| Crystal | System | Functional | Remark | ΔE_elec of reaction [eV] | Free energy of reaction, ΔGr, at 200 °C and a partial pressure of 1 bar for each gas [eV] | Free energy of reaction, ΔGr, at 300 °C and a partial pressure of 1 bar for each gas [eV] | Free energy of reaction, ΔGr, at 400 °C and a partial pressure of 1 bar for each gas [eV] |
|---|---|---|---|---|---|---|---|
| net reaction Mo(C6H6)2(gas) + 18 N2H4(gas) → Mo(solid) + 12 HCN(gas) + 24 NH3(gas) | - | RPBE//rev-vdW-DF2 | this method missed its lab check, putting depositions too far uphill | -13.65 | -28.39 | -31.08 | -33.78 |
| reaction 1/2 [ScCl3]2(g) + 5/2 SiH2I2(g) → ScSi(s) + 3/2 SiCl2(g) + 5/2 H2(g) + 5 I(g) | - | rev-vdW-DF2 | this method missed its lab check, putting depositions too far uphill | 12.05 | 8.90 | 8.27 | 7.64 |
| reaction TiCpCl3(g) + 3 SiH4(g) → TiSi2(s) + CpH(g) + SiCl2(g) + 5 H2(g) + HCl(g) | - | optB88-vdW//rev-vdW-DF2 | this method missed its lab check, putting depositions too far uphill | 3.13 | 0.68 | 0.21 | -0.27 |
| reaction 3 MoBr4(g) + 5 SiH3CH3(g) → Mo3Si(s) + 4 SiHBr3(g) + 11/2 H2(g) + 5 CH3(g) | - | optB88-vdW//rev-vdW-DF2 | this method missed its lab check, putting depositions too far uphill | 3.70 | -0.44 | -1.16 | -1.89 |
| reaction Ru(EtCp)(dmpd)(g) + CH3OH(g) → Ru(s) + Hdmpd(g) + EtCpH(g) + HCHO(g) | EtCpH: 1-ethylcyclopentadiene, Hdmpd: 2,4-dimethyl-1,3-pentadiene, dmpd: 2,4-dimethylpentadienyl | rev-vdW-DF2 | this method missed its lab check, putting depositions too far uphill | 0.55 | -0.59 | -0.81 | -1.02 |
| reaction 3 HfI4(g) + 9/2 N2H4(g) → Hf3N4(s) + 3/2 N2(g) + 2 NH3(g) + 12 HI(g) | - | r2SCAN+rVV10//rev-vdW-DF2 | this method missed its lab check, putting depositions too far uphill | 0.50 | -5.96 | -6.92 | -7.89 |
| reaction Co(acac)3(g) + 2/3 Si3H8(g) → CoSi2(s) + 3 CH3CCH(g) + 6 CO(g) + 43/6 H2(g) | acac: acetylacetonate | RPBE//rev-vdW-DF2 | this method missed its lab check, putting depositions too far uphill | 10.68 | -1.12 | -3.21 | -5.29 |
| the reaction Ni(dmap)2(g) + 3/2 [Al(CH3)2Cl]2(g) → NiAl(s) + 1/2 Al(dmap)(CH3)2(g) + 3/2 Al(dmap)Cl2(g) + 5 CH3(g) | dmap: 1-dimethylamino-2-propoxide | optB88-vdW//rev-vdW-DF2 | this method missed its lab check, putting depositions too far uphill | 5.55 | 1.94 | 1.29 | 0.65 |